compound; space group; case; method; remark; result
rhombohedral bismuth telluride; R-3m; S incorporated on the Te sublattice (S(Te)) (3-fold site), 1 in 21; optB88-vdW; -; substitutional energy -0.21 eV
orthorhombic ordered Zn0.75Cd0.25Se; Amm2; -; r2SCAN meta-GGA; -; "median ħω of optical transitions 5.654 eV; mixing enthalpy with respect to P42/mnm ZnSe and P42/mnm CdSe 16.05 meV atom⁻¹"
tetragonal La2Hf2O5Se2; I4/mmm; (101)-oriented surface, 8.0 Å film; r2SCAN meta-GGA; -; IP 4.20 eV
orthorhombic ordered Ta0.375Nb0.625P; Amm2; neutral missing Ta atom (v(Ta)) (site 1 of 2), 32-atom cell, from the pure elements; WC; doubtful: it includes the strain energy of another functional's geometry; E_f 4.57 eV